First-principles data

Compound & System & Theory & Ge–Ge distance to the leaving group [Å] & Absolute value of the imaginary frequency [cm⁻¹] & Length of the partially formed Ge-O bond [Å] & Forming bond–leaving group bond angle [°] \\
\hline
the transition state in the aqueous oxidation of the Ge-Ge bond of Ge(GeH3)2(OH)-GeH3 (a cluster model of germanium) by ClO⁻ & 3 further explicit waters, etchant at 1 mol/L, one-step oxidation; at this point: 2 Ge-O bonds form, Ge-Ge breaks and O-Cl breaks & B3LYP-D4/C-PCM & 2.553 & 260 & 2.025 & 68 \\